DFT results

r2SCAN+rVV10 predicts that the reaction [C6H17N2Si]* + Ti(NMe2)4 → NMe2* + [C6H17N2Si]Ti(NMe2)3* (Ti(NMe2)4 = tetrakis(dimethylamido)titanium) at a full inhibitor layer of bis(dimethylamino)dimethylsilane (bound by SiMe2(NMe2)2 → SiC6H17N2* + ½ H2; 1.9 per nm²), less one molecule per cell, on bare Ru(0001) (1.57 nm² cell) (remark: not checked against measurements; from a constrained structure, not a true saddle) has a transition-state energy relative to the separated reactants of 1.37 eV and a transition-state energy relative to the adsorbed state of 2.56 eV.